Task: estimate the r²SCAN+D4 result for boron nitride (space group #190).
Answer: barrier height for layer gliding 0.03 meV/Å^2 and sliding barrier ΔE_slide (larger value if there are two inequivalent gaps) 0.03 meV/Å^2

Q: What does DFT-r2SCAN give for CaSnI4 (space group #10)?
A: The ρ is 4.27 g cm⁻³, the energy above the convex hull of competing phases is -1 meV atom⁻¹ and the cohesive energy per atom is 2.93 eV atom⁻¹.